Calculated properties

Within r2SCAN+rVV10, a free-standing (001) slab of monoclinic (P21/c) Hf0.5Zr0.5O2 with 6 cation layers (hafnium and zirconium occupying alternate planes, 1 HF added to each face of the 27 Å² cell) (remark: not checked against measurements; sensitive to the arrangement of H) is found to have a separation of cation layers 1 and 2 (layer 1 at the face with the higher vacuum level) of 2.627 Å, a separation of cation layers 2 and 3 (layer 1 at the face with the higher vacuum level) of 2.616 Å, a separation of cation layers 3 and 4 (layer 1 at the face with the higher vacuum level) of 2.618 Å, a separation of cation layers 4 and 5 (layer 1 at the face with the higher vacuum level) of 2.615 Å and a separation of cation layers 5 and 6 (layer 1 at the face with the higher vacuum level) of 2.628 Å.
SiH2F_ads → SiH2_ads + F_ads on silicon-terminated TaSi2(10-12) was studied in harmonic transition-state theory on RPBE//rev-vdW-DF2 (remark: the surface itself rearranges), where its log10 k_fwd (s⁻¹) at 200 °C equals 8.7, its log10 k_fwd (s⁻¹) at 300 °C equals 9.3, its log10 k_fwd (s⁻¹) at 400 °C equals 9.8 and its log10 of the backward rate constant in site⁻¹ s⁻¹ at 300 °C and unit coverages equals 8.1.